Calculated properties

When hydrogen interstitial in melt-quenched amorphous InGaZnO4 (270 K/ps) (168-atom sample no. 7, Fermi level at the conduction band minimum, against ½H2) is calculated with HISS (remark: a learned potential made the glass; the activation energy is too high, to judge by measurements), the lowest formation energy plus long-range migration barrier (charge +1) is 0.59 eV.